Calculated properties

[MACE-MPA-0 (machine-learned potential)] AlAu5Pd6 in Immm: modulus of rigidity (Hill average) = 34.83 GPa, E_Hill = 96.60 GPa, Poisson's ratio νH in the Hill approximation = 0.387, vL (polycrystal) = 3.681 km/s, speed of sound (shear waves, polycrystal) = 1.582 km/s, ΘD (elastic) = 209.4 K
[MACE-MPA-0 (machine-learned potential)] Mn3FeCo4 in Pmm2: modulus of rigidity (Hill average) = 82.23 GPa, E_Hill = 212.5 GPa, largest normal-mode wavenumber at the simulation cell's Brillouin-zone center = 219.9 cm-1, E_mix (ref. Mn3Fe5 and Mn3Co5, both Pmm2) = -4.197 meV/atom, Poisson's ratio νH in the Hill approximation = 0.292, vL (polycrystal) = 5.630 km/s
[PET-OMat-S (machine-learned potential)] Al2SiS in I-42d: modulus of rigidity (Hill average) = 35.63 GPa, E_Hill = 90.31 GPa, single-crystal elastic constant C11 = 95.81 GPa, single-crystal elastic constant C12 = 51.96 GPa, single-crystal elastic constant C13 = 46.16 GPa, single-crystal elastic constant C33 = 102.5 GPa
[PET-MAD-S 1.6 (machine-learned potential)] BaIn2P2 in C2/m: modulus of rigidity (Hill average) = 32.16 GPa, E_Hill = 79.93 GPa, Poisson's ratio νH in the Hill approximation = 0.243, vL (polycrystal) = 4.320 km/s, speed of sound (shear waves, polycrystal) = 2.518 km/s, ΘD (elastic) = 273.6 K
[PET-OMAD-S+D3(BJ) (machine-learned potential)] BiS5SbSn2 in Cm: modulus of rigidity (Hill average) = 19.70 GPa, E_Hill = 52.12 GPa, largest normal-mode wavenumber at the simulation cell's Brillouin-zone center = 246.4 cm-1, Poisson's ratio νH in the Hill approximation = 0.323, vL (polycrystal) = 3.665 km/s, speed of sound (shear waves, polycrystal) = 1.875 km/s
[MACE-MPA-0 (machine-learned potential)] InSnSr2 in P2_1/m: modulus of rigidity (Hill average) = 16.61 GPa, E_Hill = 41.36 GPa, Poisson's ratio νH in the Hill approximation = 0.245, vL (polycrystal) = 3.223 km/s, speed of sound (shear waves, polycrystal) = 1.872 km/s, ΘD (elastic) = 187.6 K
[DFT-PBEsol] MgAl2O4 in Cmcm: modulus of rigidity (Hill average) = 126.6 GPa, E_Hill = 315.9 GPa, Poisson's ratio νH in the Hill approximation = 0.247, vL (polycrystal) = 9.786 km/s, speed of sound (shear waves, polycrystal) = 5.670 km/s, ΘD (elastic) = 915.6 K [expt.: MgAl2O4 (cubic, Fd-3m): shear modulus = 107 GPa (polycrystal, 293 K); MgAl2O4 (spinel, Fd-3m): Young's modulus = 238 GPa (ceramic, 5% porosity), Poisson's ratio = 0.26 (ceramic, Raytran spinel), longitudinal speed of sound = 9.94 km/s, transverse speed of sound = 5.502 km/s (single crystal, 298 K, natural ordered spinel, isotropic average from single-crystal elastic constants, resonant ultrasound), Debye temperature = 879 K (298 K, from elastic constants, from room-temperature elastic data)]
[MACE-MPA-0 (machine-learned potential)] stannic sulfide in Fd-3m: modulus of rigidity (Hill average) = 26.40 GPa, E_Hill = 65.38 GPa, single-crystal elastic constant C11 = 65.88 GPa, single-crystal elastic constant C12 = 29.48 GPa, single-crystal elastic constant C44 = 33.88 GPa, Poisson's ratio νH in the Hill approximation = 0.238
[PET-OMat-S (machine-learned potential)] AuNiTaTi in P4mm: modulus of rigidity (Hill average) = 69.81 GPa, E_Hill = 184.1 GPa, single-crystal elastic constant C11 = 227.5 GPa, single-crystal elastic constant C12 = 162.7 GPa, single-crystal elastic constant C13 = 125.5 GPa, single-crystal elastic constant C33 = 241.7 GPa
[PET-OMat-S (machine-learned potential)] Ag4Hg2SeSI4 in Cm: modulus of rigidity (Hill average) = 6.09 GPa, E_Hill = 16.46 GPa, largest normal-mode wavenumber at the simulation cell's Brillouin-zone center = 306.2 cm-1, E_mix (ref. Ag2HgSI2 and Ag2HgSeI2, both Cmc21) = 0.360 meV/atom, Poisson's ratio νH in the Hill approximation = 0.351, vL (polycrystal) = 2.114 km/s
[PET-OMat-S (machine-learned potential)] Cd2SnGeAs4 in I-42m: modulus of rigidity (Hill average) = 20.87 GPa, E_Hill = 54.85 GPa, single-crystal elastic constant C11 = 66.75 GPa, single-crystal elastic constant C12 = 40.91 GPa, single-crystal elastic constant C13 = 38.95 GPa, single-crystal elastic constant C33 = 70.70 GPa
[PET-OMat-S (machine-learned potential)] Ni3Sb2As2 in P21/c: modulus of rigidity (Hill average) = 39.79 GPa, E_Hill = 105.5 GPa, Poisson's ratio νH in the Hill approximation = 0.326, vL (polycrystal) = 4.463 km/s, speed of sound (shear waves, polycrystal) = 2.266 km/s, ΘD (elastic) = 291.6 K
[SevenNet-l3i5 (machine-learned potential)] Pd7V in I4/mmm: modulus of rigidity (Hill average) = 52.03 GPa, E_Hill = 140.9 GPa, single-crystal elastic constant C11 = 201.3 GPa, single-crystal elastic constant C12 = 142.6 GPa, single-crystal elastic constant C13 = 140.9 GPa, single-crystal elastic constant C33 = 193.8 GPa
[PET-OMAD-S (machine-learned potential)] Ba2NiO6Sb in Fm-3m: modulus of rigidity (Hill average) = 82.07 GPa, E_Hill = 206.7 GPa, single-crystal elastic constant C11 = 231.9 GPa, single-crystal elastic constant C12 = 98.96 GPa, single-crystal elastic constant C44 = 94.50 GPa, Poisson's ratio νH in the Hill approximation = 0.260
[MACE-MPA-0 (machine-learned potential)] CrIr4Ti8V3 in Pm-3m: modulus of rigidity (Hill average) = 86.42 GPa, E_Hill = 222.5 GPa, largest normal-mode wavenumber at the simulation cell's Brillouin-zone center = 219.8 cm-1, E_mix (ref. Ti2CrIr and Ti2VIr, both Fm-3m) = -0.321 meV/atom, Poisson's ratio νH in the Hill approximation = 0.287, vL (polycrystal) = 5.468 km/s
[PET-OMat-S (machine-learned potential)] Cu4GeS3SeSnTe4Zn2 in Cm: modulus of rigidity (Hill average) = 23.29 GPa, E_Hill = 61.12 GPa, largest normal-mode wavenumber at the simulation cell's Brillouin-zone center = 283.1 cm-1, E_mix (ref. Cu4Zn2Sn2SeS3Te4 and Cu4Zn2Ge2SeS3Te4, both Cm) = 5.203 meV/atom, Poisson's ratio νH in the Hill approximation = 0.312, vL (polycrystal) = 3.991 km/s